Calculated properties

A vacancy on the S sublattice in orpiment (As2S3) (Wyck. 4e, frac. coords [0.39, 0.62, 0.9]) was studied in r²SCAN+rVV10 with HSE06 band edges (remark: further charges may be stable), where its trap level Et − Ev (2+/0) equals 0.45 eV, its trap depth Ec − Et (2+/0) equals 2.27 eV, its trap level Et − Ev (0/2−) equals 2.23 eV and its trap depth Ec − Et (0/2−) equals 0.50 eV.
Within r2SCAN, a neutral vacancy on the Ti sublattice in Ti2GeSi3 (space group #59) (2a site (0.25, 0.25, 0.14), Ti-rich conditions) is found to have a defect formation energy of 2.68 eV.
Within r²SCAN with HSE06 band edges, N on Al's site in wurtzite AlN (space group P63mc) (remark: further charges may be stable) is found to have a number of unpaired spins in charge state +2 of 0.00, a number of unpaired spins in charge state +1 of 1, a number of unpaired spins in charge state 0 of 0.00, a number of unpaired spins in charge state -1 of 1, a number of unpaired spins in charge state -3 of 1 and a number of unpaired spins in charge state -4 of 0.00.
Within r2SCAN, the (1 0 0) surface of HfNiIrAl (space group #216) (a half layer of NiIr termination above HfAl) is found to have a work function φ of 4.29 eV.
Within r2SCAN, the (1 0 0) surface of TaNbO4 (space group #12) (O termination above Nb, from the bulk band edges) is found to have an ionization energy of 4.05 eV.
Within HSE06, the (101) surface of RbAlF4 (space group P4/mbm) (ending in half a plane of F over half a plane of F, RbAl, 2 F, 2 F and RbAl, from the bulk band edges) is found to have an EA of 0.66 eV.
Within r2SCAN, the (11-20) surface of Ca3Ir(CN)3 (space group #176) (N (out of CN) termination above Ca (out of CaC), N, C (out of CaC), Ca, C (out of CN) and CaN, from the bulk band edges) is found to have an EA of 2.42 eV.
Within r²SCAN+U, Ba2TiNbO6 (space group #225) is found to have a total magnetic moment per atom of 0.06 μB/atom.
F on N's site next to Ge on Ga's site in wurtzite GaN (space group P63mc) was studied in r2SCAN, where its metastable trap level Et − Ev (3+/2+) equals 0.86 eV and its metastable trap level Et − Ev (2+/+) equals 0.87 eV.
The (0 1 0) surface of Ca2Ir5B4 (space group #69) (a half layer of Ca2Ir termination above 2 B) was studied in r2SCAN, where its specific surface energy equals 1.77 J m⁻².
The (0 0 1) surface of Sr4Mg3Ag (space group #123) (Mg termination above Sr, Mg, Sr and Ag and, on the other side, Sr termination above Mg, Sr and Ag) was studied in r2SCAN, where its mean surface energy γ equals 0.63 J m⁻² and its average isotropic surface stress (positive = tensile) equals 0.6 N/m.
Within r²SCAN+rVV10, a neutral vacancy on the Te sublattice in stannite-type Cu2ZnSiTe4 (under tellurium-rich conditions) is found to have a defect formation energy of 2.70 eV.
Within r²SCAN with HSE06 band edges, a N atom occupying an O lattice site in SrHfSi3O9 (space group #188) (6k site at (0.42, 0.29, 0.25)) (remark: further charges may be stable) is found to have a number of unpaired spins in charge state 0 of 1 and a number of unpaired spins in charge state -1 of 0.00.
Within HSE06, migration of the Hf interstitial in garnet Y3Al5O12 (space group #230) (+4 charge state) (remark: r2SCAN's barrier changed by -0.31 eV from the smaller supercell to the larger, so it may not be converged in the cell's size; In r2SCAN a form with the displaced host atom further from the guest, or the host further rearranged, lies up to 0.2 eV below the lowest compact form) is found to have an E_mig for 3D diffusion of 2.00 eV.
Within r2SCAN, ruthenium dissolved at low concentration in YCuAl (space group #189) (remark: it replaces Cu; with a chemical potential of -0.52 eV for the replaced atom) is found to have a ΔH_sol (elemental solute reference) of -0.84 eV.
Within r2SCAN, the (1 0 0) surface of BaZn13 (space group #226) (a half layer of Ba termination above 2 Zn) is found to have a directionally averaged tensile surface stress of 1.2 N/m.